First-principles data

ZnAg3Ca in No. 107 was studied in DFT-r2SCAN, where its mean Bader charge (Ca) equals 1.44 e, its mean Bader charge (Ag) equals -0.43 e and its mean Bader charge (Zn) equals -0.14 e.
Within DFT-r2SCAN, Ti3Sc2Si4 in No. 14 is found to have a mean Bader charge (Sc) of 1.51 e, a mean Bader charge (Ti) of 1.20 e and a mean Bader charge (Si) of -1.65 e.
Within DFT-r2SCAN, Zr2Pd2Ag in P4/mbm is found to have a mean Bader charge (Zr) of 1.67 e, a mean Bader charge (Pd) of -1.39 e and a mean Bader charge (Ag) of -0.56 e.
SrCaZn2 in Amm2 was studied in DFT-r2SCAN, where its mean Bader charge (Sr) equals 1.25 e, its mean Bader charge (Ca) equals 1.29 e and its mean Bader charge (Zn) equals -1.27 e.
Bi2InZnBa in No. 12 was studied in r2SCAN+rVV10, where its mean Bader charge (Ba) equals 1.29 e, its mean Bader charge (Zn) equals 0.05 e, its mean Bader charge (In) equals 0.12 e and its mean Bader charge (Bi) equals -0.73 e.
CrYSbO6 in No. 163 was studied in r2SCAN+U, where its mean Bader charge (Y) equals 2.35 e, its mean Bader charge (Cr) equals 2.11 e, its mean Bader charge (Sb) equals 3.06 e and its mean Bader charge (O) equals -1.25 e.
Within DFT-r2SCAN, SnInPd2Sr in No. 129 is found to have a mean Bader charge (Sr) of 1.43 e, a mean Bader charge (Pd) of -0.91 e, a mean Bader charge (In) of 0.22 e and a mean Bader charge (Sn) of 0.17 e.
Within DFT-r2SCAN, YHf2Sn in Cmcm is found to have a mean Bader charge (Y) of 1.59 e and a mean Bader charge (Sn) of -2.10 e.
Within DFT-r2SCAN, La4COS2 in No. 10 is found to have a mean Bader charge (La) of 1.62 e, a mean Bader charge (C) of -2.09 e, a mean Bader charge (O) of -1.48 e and a mean Bader charge (S) of -1.46 e.
Within DFT-r2SCAN, Pd3ScGe2 in No. 12 is found to have a mean Bader charge (Sc) of 1.66 e, a mean Bader charge (Pd) of -0.56 e and a mean Bader charge (Ge) of 0.01 e.
Within DFT-r2SCAN, Pd4CaB in No. 62 is found to have a mean Bader charge (Ca) of 1.44 e, a mean Bader charge (Pd) of -0.42 e and a mean Bader charge (B) of 0.23 e.
Within DFT-r2SCAN, ZnY6Se3S2 in No. 12 is found to have a mean Bader charge (Y) of 1.71 e, a mean Bader charge (Zn) of -2.22 e, a mean Bader charge (Se) of -1.56 e and a mean Bader charge (S) of -1.67 e.
Within DFT-r2SCAN, Ag3LaP2S8 in No. 15 is found to have a mean Bader charge (Ag) of 0.47 e, a mean Bader charge (La) of 1.95 e, a mean Bader charge (P) of 1.54 e and a mean Bader charge (S) of -0.81 e.
V2Pd8Sn in C2/m was studied in DFT-r2SCAN, where its mean Bader charge (V) equals 1.19 e, its mean Bader charge (Pd) equals -0.40 e and its mean Bader charge (Sn) equals 0.81 e.
Within DFT-r2SCAN, AuPd6Sr2Ge in No. 12 is found to have a mean Bader charge (Sr) of 1.45 e, a mean Bader charge (Pd) of -0.44 e, a mean Bader charge (Au) of -0.58 e and a mean Bader charge (Ge) of 0.34 e.
Zn3NiTi12 in No. 123 was studied in DFT-r2SCAN, where its mean Bader charge (Ti) equals 0.58 e, its mean Bader charge (Ni) equals -2.06 e and its mean Bader charge (Zn) equals -1.62 e.